First-principles data

Pb4Cd4S7Se (Cm) | revTPSS (remark: doubtful: it includes the strain energy of another functional's geometry) | E_form -0.43 eV atom⁻¹
KCaBr2I (Pmma) | MACE-MPA-0 (machine-learned potential) | E_form -1.93 eV atom⁻¹
MgHfH3 (Cmcm) | AM05 (remark: doubtful: it includes the strain energy of another functional's geometry) | E_form -0.23 eV atom⁻¹
Ag3Cu3Sn2 (R3m) | DFT-r2SCAN (remark: doubtful: it includes the strain energy of another functional's geometry) | E_form 0.16 eV atom⁻¹
Re2N (P63/mmc) | DFT-PBE | E_form 0.02 eV atom⁻¹ [expt.: Re2N (phase not stated): formation enthalpy 4.1 kJ/mol, or 0.014 eV/atom (298 K)]
Pt3PdGeSi3 (Pm) | PET-OMat-S (machine-learned potential) | E_form -0.58 eV atom⁻¹
VAsF (P3m1) | PBE+D2 (remark: doubtful: it includes the strain energy of another functional's geometry) | E_form -1.15 eV atom⁻¹
LaYV2O6 (P-3m1), spins ferromagnetic | DFT-PBEsol | E_form -2.80 eV atom⁻¹
NiAsTe (Immm) | PET-OMat-S (machine-learned potential) (remark: doubtful: it relaxed to a cell whose proportions differ from the given one's by over 8%) | E_form 0.02 eV atom⁻¹
WZrSSe3 (P3m1) | WC (remark: doubtful: it includes the strain energy of another functional's geometry) | E_form -0.90 eV atom⁻¹
Ga2PSb (P3m1) | DFT-PBEsol | E_form -0.17 eV atom⁻¹
Zr4C3N (Pm-3m) | DFT-PBEsol | E_form -1.23 eV atom⁻¹
PbCdS2 (R3m) | DFT (LDA) | E_form -0.47 eV atom⁻¹
Cs4MgCo3F12 (Im-3m) | PBE+U | E_form -2.78 eV atom⁻¹
Hf2PtSe4Te2 (P3m1) | rev-vdW-DF2 | E_form -0.84 eV atom⁻¹
B5NP2As2 (R3m) | DFT-r2SCAN | E_form -0.13 eV atom⁻¹